crystal & symmetry & case & theory & remark & result \\
\hline
an isolated pair of neutral Li and S atoms & - & lowest electronic state found, spin-unrestricted & scalar-relativistic r2SCAN & - & expectation value of S² (0.6 Å apart) 0.76; expectation value of S² (0.7 Å apart) 0.76; expectation value of S² (0.8 Å apart) 0.76; expectation value of S² (0.9 Å apart) 0.76; expectation value of S² (1 Å apart) 0.75; expectation value of S² (1.1 Å apart) 0.76 \\
chlorinated α-Al2O3(0001), with 5.1 terminal Cl and 5.1 bridging OH per nm² & - & surface Al atom (bonded to 6 O; 3.6 Å below the surface's top heavy atom; one of 14 alike) & PBEsol ΔSCF on r2SCAN+rVV10 geometries & its lab check passed, but had no case like this; its calibration, in a metal, may not carry over & core-level Al 2p3/2 binding energy (from the vacuum level, calibrated to one measured line) 80.70 eV \\
phosphorus-doped oxide (PSG) with 1 P per 8 Si (Si32P4O74 cell) & - & reaction P=O + HF → P(F)-OH of one molecule with one P=O bond, one typical 1.45 Å bond, attacked P center with r_P–O = 1.45/1.57/1.57/1.58 Å, O of P=O coordinated by 1 P & transition-state theory on r2SCAN+rVV10 & not checked against measurements; the glass is a bond-switching model; may be several orders of magnitude too high; no tunnelling or back reaction & log10 of the rate constant in s⁻¹ (once the molecule is beside the bond, 25 °C) -8.9; log10 of the rate per bond in s⁻¹ (in equilibrium with the gas at 1 bar, 25 °C) -8.9 \\
TiCu2P & I4_1/amd, #141 & r2SCAN-relaxed structure & r²SCAN & - & product ρλ of resistivity and mean free path (constant mean free path, along a) 15.1 ×10⁻¹⁶ Ω m²; product ρλ of resistivity and mean free path (constant mean free path, along c) 23.5 ×10⁻¹⁶ Ω m²; product ρλ of resistivity and mean free path (constant mean free path, from the conductivity's mean over directions) 17.1 ×10⁻¹⁶ Ω m² \\
a-In–Ga–Zn–O with cation ratio In:Ga:Zn = 1:3:6 & - & In atom (neighbours O at 2.11, 2.13, 2.14, 2.15 and 2.24 Å; nearest metal Zn at 3.23 Å; 5.23 Å from the defect) at an O vacancy (charge +1; the missing O was bonded to 2 Ga and 2 Zn; nearest metals Ga at 1.9 Å, Zn at 2.4 Å, Zn at 2.4 Å, Ga at 2.7 Å and Ga at 3.5 Å) & LAK on r2SCAN geometries & a learned potential made the glass; this form is never the stable one in HSE06 & net s spin on the atom (in its PAW sphere) 0.001 electrons; net p spin on the atom (in its PAW sphere) 0.000 electrons; net d spin on the atom (in its PAW sphere) 0.000 electrons \\
ZrN & Fm-3m & randomly placed Zr vacancies, 12.0 per 100 lattice sites, or 24% of the Zr sites & GGA-PBEsol & - & typical distance from Zr to the nearest Zr 3.13 Å; typical distance from Zr to the nearest N 2.08 Å; typical distance from N to the nearest N 2.96 Å \\
Co monomer on bare TiN(100) & - & - & r2SCAN+rVV10 & functionals disagree on its spin & distance to the nearest N atom (at the easiest hop's saddle) 2.26 Å; height above the clean surface's outermost atom (at the easiest hop's saddle) 1.69 Å; Bader charge (at the easiest hop's saddle) -0.12 e; magnitude of its Hirshfeld spin moment (at the easiest hop's saddle) 2.17 μB \\
pristine β-Si3N4(0001) & - & etch step *NH2 + *NH → *N + NH3(g) (NH3 forming from NH2 and a neighbouring NH; once the site has reacted with 3 HCl), simulation cell with a 1.50 nm² cross-section parallel to the surface & r2SCAN+rVV10 & the surface is metastable, as it has a lower form & Bader charge of the reacting H atom at the transition state 0.49 e \\
a-In–Ga–Zn–O with cation ratio In:Ga:Zn = 10:1:1 & - & O atom (neighbours Ga at 1.93 Å (which has 4 O), In at 2.02 Å (5 O), In at 2.09 Å (5 O); 2.4 Å from the defect) at an O vacancy holding two H (charge 0; as two H on metals; the missing O was bonded to 2 In, 1 Ga and 1 Zn; nearest metals Ga at 2.2 Å, Zn at 2.2 Å, In at 2.2 Å, In at 2.3 Å and In at 3.6 Å) & r²SCAN & not checked against measurements; a learned potential made the glass; with the core hole its sign may differ & initial-state O 1s binding-energy shift (relative to its element's mean in the defect-free film) -0.22 eV; initial-state O 1s binding-energy shift (relative to the same atom without the defect) -0.32 eV \\
amorphous SiO2 (OH/Si = 1/6, modeled as Si36O75H6) & - & one CH4 molecule, bottleneck of one cell, ring = 12 Si + 12 O, d(bottleneck center–nearest atom) = 2.35 Å in the unperturbed host, guest–host d_min = 2.11 Å for H···O & transition-state theory on r2SCAN+rVV10 & not checked against measurements; the glass is a bond-switching model; uncertain by an order of magnitude or more; a real film may be far more permeable & log10 of the permeability in mol/(m s Pa) (that cell's, dilute gas, 25 °C) -27.0; log10 of the permeability in mol/(m s Pa) (that cell's, dilute gas, 200 °C) -22.5; log10 of the permeability in mol/(m s Pa) (that cell's, dilute gas, 400 °C) -20.1 \\
clean monoclinic HfO2(001) surface & - & etch step *OH + *OH → *O + H2O(g) (H2O forming from OH and a neighbouring OH; once the site has reacted with 2 HBr), simulation cell with a 1.06 nm² cross-section parallel to the surface & rev-vdW-DF2//r2SCAN+rVV10 & not checked against measurements; the initial surface may have a lower form; the surface is metastable, as it has a lower form & reaction energy (to the separated products) 1.66 eV \\
amorphous SiO2 film surface with an areal OH density of 4.1/nm² & - & reaction C2H3O2* + H* → AcOH at a full inhibitor layer of acetic acid (bound by AcOH + OH* → C2H3O2* + H2O; 3.4 per nm²), cell footprint 1.45 nm² & transition-state theory on r2SCAN+rVV10 & this method missed its lab check on layers' densities and losses; one patch of a glass that a learned potential made; the slab has a lower form & log10 of the rate constant of desorption of the gaseous product in s⁻¹ (250 °C) 10.2 \\
Al5W & P6_322, #182 & monocrystalline with (10-10) top facet, current flow in the plane of that facet and normal to [-12-10], zero surface specularity & r2SCAN + a Boltzmann size-effect model & not checked against measurements; its bulk resistivity comes from a calculation that missed its lab check & square-wire resistivity at 295 K (5 nm wide) 92.6 μΩ cm; square-wire resistivity at 295 K (10 nm wide) 52.1 μΩ cm; square-wire resistivity at 295 K (20 nm wide) 31.8 μΩ cm \\
amorphous organosilicate dielectric (SiCOH) averaging 0.67 methyl groups per silicon atom (simulated as Si27C18O45H54) & - & reaction Si-CH3 + CH3OH → Si-OCH3 + CH4 of one molecule with one Si-CH3 bond, at a typical Si–C linkage of 1.83 Å, target Si bonded to 3 O and 1 C, leaving C to 3 H and 1 Si, with Si–C–X angles of 109°, 111° and 112° & r2SCAN on r2SCAN+rVV10 geometries & not checked against measurements; the glass is a bond-switching model & energy of the molecule beside the bond before it reacts (relative to the free gas and the empty glass) -0.14 eV \\
dissociation of adsorbed C2H4 into adsorbed CH2CH and H on CH3C-precovered Ir(111) (3.9 CH3C per nm²) & - & 1.03 nm² of surface per periodic cell & RPBE//rev-vdW-DF2 & any barrier to entering the layer is left out & energy of the transition state relative to the gas-phase reactant 0.42 eV \\
InGaZnO4 quenched into the amorphous state at 3 K ps⁻¹ & - & Ga atom (bonded to 4 O; 2.46 Å from the defect) at interstitial H (charge +1; as a hydroxyl; nearest metals Ga at 2.5 Å, Ga at 2.6 Å, In at 2.6 Å, In at 2.7 Å and In at 2.7 Å) & r²SCAN & not checked against measurements; a learned potential made the glass; without the cell's charged background, about 0.2 eV higher per unit of positive charge; with the core hole its sign may differ & initial-state Ga 1s binding-energy shift (relative to its element's mean in the defect-free film) -0.08 eV; initial-state Ga 1s binding-energy shift (relative to the same atom without the defect) 0.00 eV \\